DFT results

According to GFN1-xTB (tight binding), γ-CuBr (F-43m) (+1% biaxial strain in the (001) plane) has an energy relative to the unstrained cell of 0.532 meV/atom and a mean in-plane stress, positive in tension of 0.346 GPa.
At the r2SCAN level, Ga2AlAs3 (gallium aluminum arsenide) (Imm2, no. 44) (uniaxially strained by +1.6% along [010]) shows an energy relative to the unstrained cell of 2.133 meV/atom and a uniaxial stress, positive in tension of 1.863 GPa.
At the r2SCAN level, B2 LuAu (Pm-3m) (+2% biaxial strain in the (001) plane) (remark: doubtful) shows an energy relative to the unstrained cell of 3.954 meV/atom.
At the PET-OMAD-S+D3(BJ) (machine-learned potential) level, InGa3Al2N6 (indium gallium aluminum nitride) (P3m1, no. 156) ((0001) biaxial strain, ε = -0.75%) shows an energy relative to the unstrained cell of 1.591 meV/atom and a mean in-plane stress, positive in tension of -2.996 GPa.
At the rigid-ion Morse (force field) level, Mg2TiSnO6 (magnesium titanium tin oxide) (R3, no. 146) ((10-10) biaxial strain, ε = -1.2%) shows an energy relative to the unstrained cell of 2.882 meV/atom and a mean in-plane stress, positive in tension of -3.529 GPa.
According to r2SCAN+D3(BJ), a sheet of Zn2PBr (-0.75% uniaxial strain along a shortest lattice vector) has an energy relative to the unstrained cell of 0.371 meV/atom and a uniaxial stress, positive in tension of -0.446 N/m.
At the rev-vdW-DF2 level, Ge2SbGaTe5 (P3m1, no. 156) ((0001) in-plane biaxial strain of +2.4%, no out-of-plane cell relaxation) shows an energy relative to the unstrained cell of 9.319 meV/atom and a mean in-plane stress, positive in tension of 2.113 GPa.
According to PBE, the Pd-Cu-Sn compound PdCuSn8 (C222, no. 21) (uniaxially strained by +2.4% along [100]) (remark: doubtful) has an energy relative to the unstrained cell of 1.493 meV/atom.